Simulation summary

According to ωB97M-V//r2SCAN+rVV10, the reaction O-H* + HfCp(NMe2)3 → O-Hf(C5H5)(NMe2)2* + HNMe2 (HfCp(NMe2)3 = (cyclopentadienyl)tris(dimethylamido)hafnium) at a full inhibitor layer of (dimethylamino)trimethylsilane (bound by SiMe3(NMe2) + H* → SiC3H9* + C2H7N; 2.8 per nm²), less one molecule per cell, on a-SiO2 with an OH site density of 4.1 sites/nm² (simulation cell cross-section 1.45 nm²) (remark: not checked against measurements; one patch of a glass that a learned potential made; the slab has a lower form) has a ΔE_TS (vs. separated reactants) of -0.65 eV, an energy barrier with respect to the adsorbed state of 0.20 eV, an E_TS(inhibited) − E_TS(uninhibited), each at its best site of 1.06 eV, a final-state energy with products adsorbed, relative to reactants at infinite separation of -1.35 eV and a reaction energy including product desorption, relative to the separated reactants of -1.19 eV.

According to optB88-vdW//r2SCAN+rVV10, bis(2,4-dimethylpentadienyl)ruthenium adsorbed on a full inhibitor layer of (dimethylamino)trimethylsilane (bound by SiMe3(NMe2) → SiC5H14N* + ½ H2; 1.9 per nm²), less one molecule per cell, on bare Ru(0001) (1.57 nm² cell) (remark: not checked against measurements; the inhibitors move aside, over an unknown barrier) has an E_ads of the molecule (negative = bound) of -1.63 eV.

At the hybrid DFT (HSE06) level, amorphous InGaZnO4 with an O vacancy (E_F at CBM, ½O2 as reference state, 168-atom structure no. 7) (remark: a learned potential made the glass; not checked against measurements) shows a formation energy at the most stable site in charge state +2 of 1.83 eV and a formation energy at the most stable site in charge state 0 of 2.44 eV.

According to PBEsol ΔSCF on r2SCAN+rVV10 geometries, a surface Al atom (bonded to 3 O, and to O of the adsorbate; 0.3 Å above the adsorbate-free surface's top heavy atom) beside intact adsorbed acetic acid on bare α-Al2O3(0001) (coverage 0.73 per nm²) (remark: at best metastable, as a reacted form is lower) has a ΔBE(Al 2p3/2) vs. the substrate peak of -0.03 eV.

At the LAK + Boltzmann transport with a constant relaxation time level, B2 Ba1 Rh2 (space group I4/mmm) (r2SCAN-relaxed structure) (remark: the same calculation in r2SCAN missed its lab check on Hall coefficients for a constant mean free path; the mean Hall coefficient's sign depends on the scattering that is assumed) shows a weak-field ordinary Hall coefficient at 295 K with the magnetic field along the a axis of -9.45 ×10⁻¹⁰ m³/C, a low-field ordinary Hall coefficient R_H at 295 K for B ∥ c of 14.2 ×10⁻¹⁰ m³/C and a low-field ordinary Hall constant at 295 K, averaged over field directions (positive if hole-like) of -1.56 ×10⁻¹⁰ m³/C.

According to DFT (r2SCAN), the (N_{Si}–Zn_{Si}) defect complex in diamond cubic Si (-1 charge state, C_3v configuration) has a mean N–Si distance over 3 neighbors of the defect N atom in a 64-site cell with one k-point of 1.868 Å and a net spin magnetic moment of 0 μ_B.

According to rev-vdW-DF2, the band of the Si-C stretch of CH3 bonded to Si (mixed with the rock of CH3 bonded to Si; 2 modes per cell) at the reacting site after the step O-H* + SiMe2(NMe2)2 → O-SiMe2(NMe2)* + HNMe2 on hydroxylated m-HfO2(-111) surface (OH coverage: 2.3 nm⁻² terminal, 2.3 nm⁻² bridging) (supercell cross-section 1.3 nm²) (remark: not checked against measurements; the product may have lower forms) has an infrared intensity per cell for polarization perpendicular to the surface of 8.3 km/mol.

According to transition-state theory on RPBE with r2SCAN+rVV10's prefactor, a single W adatom on a pseudomorphic W monolayer on Mo(110) (remark: not checked against measurements; the added element's arrangement is assumed) has a jump rate per path along the easiest diffusion direction at 25 °C of 0.0016 s⁻¹, a jump rate per path along the easiest diffusion direction at 100 °C of 1.7 s⁻¹, a jump rate per path along the easiest diffusion direction at 250 °C of 4600 s⁻¹ and a jump rate per path along the easiest diffusion direction at 400 °C of 370000 s⁻¹.

At the HSE06 on r2SCAN+rVV10 geometries level, a stack of α-In2Se3 (fourfold side down), α-In2Se3 (fourfold side up) and α-In2Se3 (fourfold side down) (bottom to top) in AbBcA CaBbC AbBcA stacking (sites lettered from the bottom, anions in capitals) (remark: not checked against measurements) shows a VBM vs. upper vacuum level (at 0.30 of Γ→M) of -6.906 eV, a fraction of the VBM state localized on layer 1 from the bottom of 50 %, a fraction of the VBM state localized on layer 2 from the bottom of 50 %, a fraction of the VBM state localized on layer 3 from the bottom of 0.00 %, a conduction band edge at Γ with respect to the vacuum level above the slab of -5.715 eV and a proportion of the conduction-band-edge state localised in layer 1 from the bottom of 12 %.

According to PBE0-D3(BJ)//ωB97X-D3(BJ), the ionizing collision of an electron with a free MoOClBr molecule producing MoOBr + Cl⁺ + 2e (remark: not checked against measurements) has a thermochemical onset at 0 K of 17.36 eV.

According to PBEsol ΔSCF on r2SCAN+rVV10 geometries, an O atom (bonded to C; O-C 1.14 Å) of intact adsorbed W(CO)6 on bare (100) face of TiN (surface concentration Γ = 0.86 nm⁻²) (remark: its lab check passed, but had no case like this; a charge-transfer final state, so the main line may lie higher) has an O 1s core-level binding energy (CLBE, Fermi-level reference, aligned to one measured peak) of 533.50 eV.

According to PBEsol on r2SCAN geometries, substitutional N on the Si sublattice at an anti-phase boundary on (110) in C1 Si1 (space group F-43m) (after a lateral shift from the ideal structure, charge state +1) (remark: not checked against measurements; the reference site may not be converged) has an E_seg at the site nearest the fault plane, negative for binding of -2.737 eV.